formula, space group, system, functional, remark, result, measured
SrSb2, P2_1/m, -, DFT (r2SCAN), -, density of states within about 0.4 eV of the Fermi level 0.171 states/eV per atom, -
Rh2TiGe2, I4/mmm, -, DFT (r2SCAN), -, energy of formation -0.5 eV per atom, -
CaNa2Cl4, Cmmm, -, BEEF-vdW, -, bulk modulus 18 GPa, -
pyrochlore Ti2Lu2O7, -, external pressure of 4.5 GPa, DFT (r2SCAN), -, lattice constant a 9.931 Å; density 7.563 g/cm³; mean distance to the nearest neighbour 1.996 Å; shortest distance from O to its first shell of neighbours 1.938 Å; longest distance from O to its first shell of neighbours 2.150 Å; change in volume -2.026 %, "Ti2Lu2O7 (Fd-3m) at ambient pressure: a = 10.011 Å, density = 7290 kg/m³"
AlRuTa, Cmcm, -, TM, -, density of states within about 0.2 eV of the Fermi level 0.396 states/eV per atom, -
SiGe4C, P3m1, -, DFT (LDA), without LO-TO splitting, top optical phonon 653 cm⁻¹, -
Au2ZnSiS4, Pmn21, -3.6% biaxial strain in the (001) plane, DFT (PBEsol), -, volume 19 Å³ per atom, -
CoZrMg, Cmcm, external pressure of 3 GPa, PET-OMat-S (machine-learned potential), -, volume 18 Å³ per atom, -
MnV4W, F-43m, -, DFT (PBEsol), -, bulk modulus 201 GPa, -
CaFI, P4/nmm, -, PET-MAD-S 1.6 (machine-learned potential), -, elastic constant C44 9.57 GPa; Poisson's ratio (Hill average) 0.199; longitudinal speed of sound in a polycrystal 3.205 km/s; transverse speed of sound in a polycrystal 1.965 km/s; elastic Debye temperature 221.3 K, -
CuHf4GeN2, P-6m2, -, hybrid DFT (HSE06), -, computed band gap 0.0 eV, -
ZnSrOTe, P6_3mc, -, r²SCAN+D3(BJ)-ATM, -, energy of formation -1.8 eV per atom, -
ScNaS2, P-3m1, -, PET-OMat-S+D3(BJ) (machine-learned potential), -, elastic constant C44 28.10 GPa; Poisson's ratio (Hill average) 0.244; longitudinal speed of sound in a polycrystal 6.102 km/s; transverse speed of sound in a polycrystal 3.553 km/s; elastic Debye temperature 434.6 K, -
Tl2KRbBr4, P2/m, -, DFT (PBEsol), -, shear modulus (Hill average) 7.34 GPa; Young's modulus (Hill average) 19.34 GPa; highest zone-centre vibration of the computed cell 109.9 cm⁻¹; Poisson's ratio (Hill average) 0.316; longitudinal speed of sound in a polycrystal 2.376 km/s; transverse speed of sound in a polycrystal 1.232 km/s, -
Ca2BaO3, Immm, cell parameters taken from BaSr2O3, DFT (LDA), -, lowest optical phonon at the zone centre (negative if imaginary) -164.8 cm⁻¹, -
RhIr3Sr2, R-3m, -, SG4, -, volume 19 Å³ per atom, -